DFT results

Q: What does rev-vdW-DF2 give for the reaction CH3OH* → CH3* + OH* on Mo(110) precovered with 2.3 (Cp) per nm² (supercell area of 1.75 nm²) (remark: this method missed its lab check on clean surfaces' barriers; any barrier to entering the layer is left out)?
A: The transition-state energy relative to the gas-phase reactant is 0.25 eV.

Q: What does RPBE//rev-vdW-DF2 give for the reaction Ru(cymene)(tmm)* → Ru(cymene)* + tmm* on Ru(0001) precovered with 7.5 O per nm² (1.59 nm² cell, cymene: p-cymene, tmm: trimethylenemethane) (remark: any barrier to entering the layer is left out; only an estimate, as no saddle converged)?
A: The transition-state energy relative to the gas-phase reactant is 0.59 eV.